I2O7Pb2 (Pc, #7) was studied in r2SCAN+rVV10, where its volume equals 17 Å³ per atom. BiCsO3Sr (P63mc, #186) was studied in r²SCAN, where its volume equals 21 Å³ per atom.